Calculated properties

tetragonal MnFeCoPd (P4mm, #99) by DFT-r2SCAN (remark: doubtful: it relaxed to a cell whose proportions differ from the given one's by over 8%) → total magnetic moment per atom 2.22 μ_B/atom
VNi3 (P63/mmc), (10-10) surface, 8.5 Å film by HISS (remark: doubtful: it includes the strain energy of another functional's geometry) → surface energy γ 2.56 J/m2
A15 Ta<sub>3</sub>Au, Pt-for-Au substitution, 1 in every 8 substituted by AM05 → density of states within about 0.4 eV of the Fermi energy 1.095 states/eV per atom
CoPt3Ni3 (R3m) by DFT-r2SCAN (remark: doubtful: it includes the strain energy of another functional's geometry) → formation energy from the elements -0.02 eV/atom
rhombohedral MgRh<sub>3</sub>Zn<sub>2</sub>O<sub>8</sub> (R-3m, #166) by DFT (LDA) → density of states within about 0.4 eV of the Fermi energy 0.489 states/eV per atom
monoclinic TaNb<sub>2</sub>P<sub>3</sub> (Cm, #8), neutral P self-interstitial, supercell size: 48 atoms, reference: pure elements by MACE-MPA-0 (machine-learned potential) → energy of formation 2.06 eV
monoclinic Mg<sub>2</sub>LaCo<sub>9</sub> (C2/m, #12), neutral vacant Co site (12-fold site), 36 atoms per supercell by DFT-PBEsol → density of states within about 0.4 eV of the Fermi energy 1.192 states/eV per atom, near-E<sub>F</sub> spin polarization -62.29 %, total spin moment m<sub>s</sub> of the cell 35.65 Bohr magnetons, largest atomic spin magnetic moment 1.630 Bohr magnetons
rhombohedral CoAuSn<sub>6</sub> (R-3, #148), Al-for-Co substitution, 1 in every 4 substituted by DFT-PBEsol (remark: doubtful) → substitutional energy 0.63 eV
rhombohedral Ga<sub>2</sub>SeS (R3m, #160), neutral Ga on the S site, supercell size: 28 atoms, reference: pure elements by rev-vdW-DF2 → energy of formation 3.19 eV
rhombohedral CoAg<sub>2</sub>Al<sub>2</sub> (11-20) (R3m, #160), d<sub>slab</sub> = 5.6 Å by MACE-MPA-0 (machine-learned potential) → surface energy γ 0.95 J/m2
1T-VS<sub>2</sub> by optB88-vdW → density of states within about 0.4 eV of the Fermi energy 0.648 states/eV per atom, near-E<sub>F</sub> spin polarization 12.07 %, largest atomic spin magnetic moment 0.588 Bohr magnetons
rhombohedral NaInSe<sub>2</sub> (R-3m, #166), Pb-for-In substitution, 1 in every 7 substituted by DFT-PBEsol (remark: doubtful: the moment doesn't fit the electron count, so bands are partly filled on this k-mesh) → total spin moment m<sub>s</sub> of the cell 0.512 Bohr magnetons, largest atomic spin magnetic moment 0.070 Bohr magnetons